Calculated properties

1. bare, unpassivated (0001) surface of the α polymorph of Al2O3, surface O atom (bonded to 5 Al; 2.2 Å below the adsorbate-free surface's top heavy atom; one of 2 alike) beside reacted AlEt3 (split into C2H5Al (on O) and 2 × C2H5 (on Al)), coverage = 0.73/nm2: PBEsol ΔSCF on r2SCAN+rVV10 geometries (remark: its lab check passed, but had no case like this; other products may be lower) O 1s binding energy (referenced to the vacuum level of the adsorbate-free surface, calibrated to one measured line) 535.84 eV, O 1s binding energy shift relative to the substrate peak 0.38 eV
2. (111) surface of iridium with 25% of its fcc hollows occupied by oxygen in a 2×2 superstructure, O atom (bonded to Mo, and to Ir of the surface) of intact adsorbed MoO2Cl2, coverage = 0.98/nm2: RPBE ΔSCF on r2SCAN+rVV10 geometries (remark: its lab check passed, but had no case like this; a bond of the surface opens) O 1s XPS peak position on a Fermi-referenced binding-energy scale calibrated with one measured line 529.84 eV
3. gaseous propionic acid (EtCOOH), O atom (bonded to C), isolated molecule: HSE06 ΔSCF on r2SCAN+rVV10 geometries vacuum-referenced O 1s core-level binding energy calibrated against one experimental peak 538.06 eV, O 1s XPS peak shift in binding energy, referenced to O with 2 bonded H neighbours in H2O vapour -1.84 eV
4. gaseous tris(acetylacetonato)rhodium (Rh(acac)3), O atom (bonded to C and Rh; one of 6 alike), isolated molecule: HSE06 ΔSCF on r2SCAN+rVV10 geometries (remark: its lab check passed, but lacked some of these elements) vacuum-referenced O 1s core-level binding energy calibrated against one experimental peak 536.75 eV, O 1s XPS peak shift in binding energy, referenced to O with 2 bonded H neighbours in H2O vapour -3.15 eV
5. amorphous HfO2 with 6.7 OH per nm², surface O atom (bonded to Hf, and to C of the adsorbate; accepting an H bond from O; 1.7 Å below the adsorbate-free surface's top heavy atom) beside intact adsorbed CF3COOH, coverage 0.84 per nm²: HSE06 ΔSCF on r2SCAN+rVV10 geometries (remark: its lab check passed, but had no case like this; one small patch, and a learned potential made the glass; at best metastable, as a reacted form is lower; a bond of the surface opens) O 1s binding energy (referenced to the vacuum level of the adsorbate-free surface, calibrated to one measured line) 536.13 eV, O 1s binding energy shift relative to the substrate peak 1.79 eV
6. monoclinic HfO2(010) between W(110) electrodes, O atom (bonded to 2 W at 2.08 to 2.29 Å and 2 Hf at 2.08 to 2.32 Å; 1.7 Å into the monoclinic HfO2(010) from the electrode's outer plane) in a stack: PBEsol ΔSCF on r2SCAN geometries (remark: atoms' shifts narrowly missed their lab check; one small model of the interface; the oxide's binding energies are probably too high) Fermi-level-referenced O 1s binding energy (calibrated with one measured line) 530.84 eV
7. clean Ru(0001) surface, O atom (bonded to H and C, and to Ru of the surface) of intact adsorbed iPrOH, coverage = 0.99/nm2: PBEsol ΔSCF on r2SCAN+rVV10 geometries O 1s XPS peak position on a Fermi-referenced binding-energy scale calibrated with one measured line 532.77 eV
8. silanol-terminated SiO2 (α-cristobalite, (101) face) with 4.9 single ≡Si–OH sites per nm², surface O atom (bonded to H and Si, and to Hf of the adsorbate; level with the adsorbate-free surface's top heavy atom) beside the adsorbed product of the step Hf-O-H* + ZnEt2 → Hf-O-ZnEt* + C2H6 (earlier: HfCl4 binds at O-H and loses Cl as HCl, then H2O replaces the grafted group's Cl with OH, releasing HCl (three times)), coverage = 0.61/nm2: HSE06 ΔSCF on r2SCAN+rVV10 geometries (remark: its lab check passed, but had no case like this; the product may have lower forms) O 1s binding energy (referenced to the vacuum level of the adsorbate-free surface, calibrated to one measured line) 539.58 eV, O 1s binding energy shift relative to the substrate peak 1.63 eV